First-principles data

HSE06 gives an O vacancy near the Al2O3/As-terminated GaAs(001) interface (1.8 Å into the amorphous Al2O3 from interface 1, the upper As-terminated (001) face of GaAs against Al2O3, at a site bonded to 3 Al) (remark: one site in one model; one charge is only metastable; the glass itself may hold the carrier; this method missed its lab check) an ε(0/-1) − E_VBM, GaAs of 1.51 eV, a depth of the (0/-1) level below the GaAs conduction band minimum of -0.26 eV, a (0/-1) charge transition level above the a-Al2O3 VBM of 5.47 eV, an energy from the 0/-1 transition level up to the amorphous Al2O3 CBM of -0.03 eV, an ε(0/-2) − E_VBM, GaAs of 1.47 eV and a depth of the (0/-2) level below the GaAs conduction band minimum of -0.22 eV.

HSE06 predicts that gallium on the hafnium site paired with lanthanum on the hafnium site (Ga_Hf–La_Hf) in HfZrO4 [Pc] (polar orthorhombic phase, Hf and Zr in alternate (001) planes, charge -1, spin 1/2, about C1 symmetry, nucleus: La with 8 O at 2.31 to 2.93 Å, part of the defect, 4.48 Å from the atom with the most spin) (remark: this charge is never the stable one; the isotropic part lacks core polarization) has a smallest-magnitude principal value of the HFC tensor A(¹³⁹La) of 57.6 MHz, a principal ¹³⁹La hyperfine coupling of second-largest magnitude of 58.1 MHz and a principal ¹³⁹La hyperfine coupling of largest magnitude of 129 MHz.

HSE06 ΔSCF on r²SCAN+rVV10 geometries gives a Cl atom (bonded to Zr, and to Hf of the surface; one of 2 alike) of intact adsorbed ZrCl4 on F-terminated monoclinic HfO2(001) (7.6 bridging F/nm²) (coverage 0.95 per nm²) (remark: not checked against measurements; one of several forms of this termination; the surface is metastable, as it has a lower form) a chemical shift ΔEb of the chlorine 2p3/2 binding energy relative to chlorine bonded to zirconium in ZrCl4 vapour of -1.28 eV.

r2SCAN predicts that a Ga atom (neighbours O at 1.84, 1.85, 1.86 and 1.98 Å; nearest metal In at 2.99 Å; 2.72 Å from the defect) at interstitial H (charge +1; as a hydroxyl; nearest metals In at 2.6 Å, In at 2.7 Å, Ga at 2.7 Å, In at 2.8 Å and In at 3.0 Å) in amorphous In-Ga-Zn oxide (In:Ga:Zn = 2:1:2) (remark: not checked against measurements; a learned potential made the glass; without the cell's charged background, about 0.2 eV higher per unit of positive charge; with the core hole its sign may differ) has a Ga 1s binding energy shift in the initial-state approximation, relative to the Ga mean in the pristine film of 0.32 eV and a defect-induced initial-state shift in the Ga 1s binding energy of the same atom of 0.37 eV.

rev-vdW-DF2//r²SCAN+rVV10 predicts that the reaction O-In(NMe2)2* + NH3 → O-In(NH2)(NMe2)* + HNMe2 (co-reactant's ligand exchange; following O-H* + In(NMe2)3 → O-In(NMe2)2* + HNMe2; the grafted In is bonded to one O and one OH of the surface) on α-cristobalite SiO2(101) surface with 4.9 single silanol groups/nm² (1.63 nm² cell) (remark: r2SCAN+rVV10 missed its lab check on barriers; a barrierless path may exist; a higher saddle may lie on the way; a lower path may exist; the path ends above the lowest product, and the step's own rise may be far lower; the saddle covers only a later part of the step; the starting surface has a lower form) has an overall kinetic barrier (largest E_later − E_earlier over all pairs of states, counting desorption) of 1.42 eV.

r²SCAN on HSE06 geometries predicts that Sc on Al's site next to a vacancy of Al in wurtzite AlN [P63mc] (charge -1, spin 1, about Cs symmetry, nucleus: N with 2 Al at 1.79 Å and 1 Sc at 1.96 Å, 3.29 Å from the atom with the most spin) has a ¹⁴N nuclear quadrupole coupling constant of -1.59 MHz and a Voronoi spin population of the atom of 0.167 electrons.

LAK on r²SCAN geometries predicts that a Ga atom (bonded to 4 O; 3.03 Å from the defect) at an O vacancy holding two H (charge 0; as two H on metals; the missing O was bonded to 4 In; nearest metals In at 2.1 Å, In at 2.2 Å, In at 2.5 Å, In at 2.5 Å and Ga at 3.6 Å) in amorphous In-Ga-Zn-O (In:Ga:Zn = 3:1:2) (remark: such values missed their lab check; a learned potential made the glass) has a ⁷¹Ga QCC (C_Q) of 9.9 MHz.

r2SCAN predicts that phosphorus on the silicon site paired with a silicon-site vacancy (P_Si–V_Si) in 4H-SiC [P6_3mc] (4H polytype, charge -2, C1 but nearly Cs symmetry, local vibrational mode: the 3rd highest of 3 found about its light atoms, mostly of atoms other than the defect's P, in a phonon gap) (remark: its lab check passed, but had no case like this) has a mode frequency (harmonic) of 701 cm^-1 and a wavenumber ν̃ in the harmonic approximation (C-13 rather than C-12 at a site 1.86 Å away from the defect's P) of 683 cm^-1.